First-principles data

wadeite-type Rb$_2$HfSi$_3$O$_9$ / r²SCAN+rVV10 / mean atomic volume: 14.4 Å3/atom